PET-OMat-S (machine-learned potential) run on trigonal AlNi4Hf2Mg (space group No. 162) finished: transverse sound velocity v_t of the polycrystalline aggregate = 2.438 km/s, θ_D from elastic constants = 331.4 K
r2SCAN meta-GGA run on trigonal Mn4Sb2AsP (space group No. 164) finished: transverse sound velocity v_t of the polycrystalline aggregate = 2.283 km/s, θ_D from elastic constants = 290.8 K
HSE06 hybrid DFT run on tetragonal Al3AgMg4 (space group No. 123) finished: transverse sound velocity v_t of the polycrystalline aggregate = 3.003 km/s, θ_D from elastic constants = 373.6 K
PET-MAD-S 1.6 (machine-learned potential) run on monoclinic PtPdB (space group No. 8) finished: transverse sound velocity v_t of the polycrystalline aggregate = 1.601 km/s, θ_D from elastic constants = 230.0 K
DFT (PBEsol) run on trigonal Al4SnCo7 (space group No. 164) finished: transverse sound velocity v_t of the polycrystalline aggregate = 3.066 km/s, θ_D from elastic constants = 446.9 K
DFT (PBEsol) run on orthorhombic Ag2CsBr3 (space group No. 63) finished: transverse sound velocity v_t of the polycrystalline aggregate = 1.004 km/s, θ_D from elastic constants = 104.3 K
DFT (PBEsol) run on tetragonal Fe3RhTa4 (space group No. 123) finished: transverse sound velocity v_t of the polycrystalline aggregate = 1.978 km/s, θ_D from elastic constants = 273.6 K
DFT (PBEsol) run on tetragonal Cu4Ni2PtCo (space group No. 107) finished: transverse sound velocity v_t of the polycrystalline aggregate = 2.461 km/s, θ_D from elastic constants = 364.8 K
r2SCAN meta-GGA run on orthorhombic HgCdMgSe3 (space group No. 20) finished: transverse sound velocity v_t of the polycrystalline aggregate = 1.653 km/s, θ_D from elastic constants = 182.1 K
DFT (PBEsol) run on tetragonal LiNi8 (space group No. 139) finished: transverse sound velocity v_t of the polycrystalline aggregate = 3.308 km/s, θ_D from elastic constants = 503.4 K
DFT (PBEsol) run on tetragonal PdCoTi4 (space group No. 123) finished: transverse sound velocity v_t of the polycrystalline aggregate = 2.950 km/s, θ_D from elastic constants = 403.0 K
DFT (PBEsol) run on monoclinic Mg6S5Se (space group No. 12) finished: transverse sound velocity v_t of the polycrystalline aggregate = 4.207 km/s, θ_D from elastic constants = 530.5 K
DFT (PBEsol) run on Pd5Mn2Sb (space group I4/mmm) (remark: not the ground state) finished: transverse sound velocity v_t of the polycrystalline aggregate = 2.263 km/s, θ_D from elastic constants = 306.9 K
MACE-MPA-0 (machine-learned potential) run on Ni3In2Bi (space group P63/mmc) finished: transverse sound velocity v_t of the polycrystalline aggregate = 2.080 km/s, θ_D from elastic constants = 262.6 K
PET-OMAD-S (machine-learned potential) run on triclinic Pt2Ta3ZrGe4 (space group No. 2) finished: transverse sound velocity v_t of the polycrystalline aggregate = 1.571 km/s, θ_D from elastic constants = 208.1 K
DFT (PBEsol) run on orthorhombic PInO3 (space group No. 62) finished: transverse sound velocity v_t of the polycrystalline aggregate = 3.133 km/s, θ_D from elastic constants = 453.5 K
r2SCAN meta-GGA run on tetragonal MoCrV2 (space group No. 123), with the lattice vectors of V2CrMn finished: transverse sound velocity v_t of the polycrystalline aggregate = 3.328 km/s, θ_D from elastic constants = 490.0 K
DFT-LDA run on monoclinic CdLi4N2 (space group No. 12) finished: transverse sound velocity v_t of the polycrystalline aggregate = 3.493 km/s, θ_D from elastic constants = 525.3 K
r2SCAN meta-GGA run on U (space group Cmcm) finished: transverse sound velocity v_t of the polycrystalline aggregate = 2.460 km/s, θ_D from elastic constants = 299.9 K [experimental value: transverse speed of sound 1940 m/s, or 1.94 km/s (α), Debye temperature 160 K (approximate value)]
r2SCAN meta-GGA run on orthorhombic PtPdRhZr (space group No. 47) finished: transverse sound velocity v_t of the polycrystalline aggregate = 2.819 km/s, θ_D from elastic constants = 373.4 K
HSE06 hybrid DFT run on monoclinic NaHTe (space group No. 11) finished: transverse sound velocity v_t of the polycrystalline aggregate = 1.297 km/s, θ_D from elastic constants = 149.2 K
DFT (PBEsol) run on orthorhombic Zn3STe2 (space group No. 21) finished: transverse sound velocity v_t of the polycrystalline aggregate = 2.292 km/s, θ_D from elastic constants = 269.8 K
DFT (PBEsol) run on VPt2Al4 (space group R-3m) (remark: not the ground state) finished: transverse sound velocity v_t of the polycrystalline aggregate = 3.071 km/s, θ_D from elastic constants = 410.4 K
DFT (PBEsol) run on triclinic AuNaI6 (space group No. 2) finished: transverse sound velocity v_t of the polycrystalline aggregate = 0.913 km/s, θ_D from elastic constants = 87.69 K
DFT (PBEsol) run on Mn2Rh3Ge (space group P63/mmc) (remark: not the ground state) finished: transverse sound velocity v_t of the polycrystalline aggregate = 2.528 km/s, θ_D from elastic constants = 345.8 K
DFT (PBEsol) run on orthorhombic Ag2Ba (space group No. 65) finished: transverse sound velocity v_t of the polycrystalline aggregate = 1.568 km/s, θ_D from elastic constants = 171.5 K
r2SCAN meta-GGA run on orthorhombic CuTa (space group No. 67), with the lattice vectors of TaAu finished: transverse sound velocity v_t of the polycrystalline aggregate = 1.199 km/s, θ_D from elastic constants = 154.0 K
HSE06 hybrid DFT run on orthorhombic TaLa2N3O (space group No. 71) finished: transverse sound velocity v_t of the polycrystalline aggregate = 3.541 km/s, θ_D from elastic constants = 478.8 K
EAM (force field) run on Pt3AgAu (space group P1) finished: transverse sound velocity v_t of the polycrystalline aggregate = 1.552 km/s, θ_D from elastic constants = 209.5 K
PET-MAD-S 1.6 (machine-learned potential) run on monoclinic Pb2CaTe3 (space group No. 15) finished: transverse sound velocity v_t of the polycrystalline aggregate = 1.772 km/s, θ_D from elastic constants = 180.9 K
DFT (PBEsol) run on orthorhombic PbBa3O4 (space group No. 65) finished: transverse sound velocity v_t of the polycrystalline aggregate = 2.306 km/s, θ_D from elastic constants = 283.5 K
DFT (PBEsol) run on trigonal Ni2Co9Fe (space group No. 156) finished: transverse sound velocity v_t of the polycrystalline aggregate = 3.395 km/s, θ_D from elastic constants = 516.4 K